r²SCAN + T-matrix and Boltzmann transport run on 4H-carborundum, point defect Cr(C), 4H structure, Cr relaxed from the quasi-cubic C site to an interstitial-like position next to the vacancy, defect charge +1, 3 unpaired spins, no electron-phonon scattering, defect density 1e20 cm^-3, orientationally averaged (remark: this method missed its lab check on dopants that give free carriers; the defect's scattering is probably a little low; leaves out scattering by the defect's spin or reorientation) finished: lattice thermal conductivity at 300 K (with only the defect's force-constant change) = 179 W/(m K)